1. Mg2Ga7 (P-31m): r2SCAN states at the Fermi level per eV per atom of its element (Ga 4s) 0.10, states at the Fermi level per eV per atom of its element (Ga 4p) 0.28
2. Ni5IrZn4 (P4/mmm): r2SCAN states at the Fermi level per eV per atom of its element (Ni 3d) 0.59, states at the Fermi level per eV per atom of its element (Ir 5d) 1.23, states at the Fermi level per eV per atom of its element (Zn 3d) 0.010
3. Pt3Y8Se4S (R-3m, no. 166): r2SCAN states at the Fermi level per eV per atom of its element (Y 4d) 0.96, states at the Fermi level per eV per atom of its element (Pt 5d) 0.14, states at the Fermi level per eV per atom of its element (Se 4p) 0.10, states at the Fermi level per eV per atom of its element (S 3p) 0.063
4. Ba2AlZrS5 (Cmc21): r2SCAN+rVV10 states at the Fermi level per eV per atom of its element (Ba 5d) 0.12, states at the Fermi level per eV per atom of its element (Al 3p) 0.012, states at the Fermi level per eV per atom of its element (Zr 4d) 1.58, states at the Fermi level per eV per atom of its element (S 3p) 0.052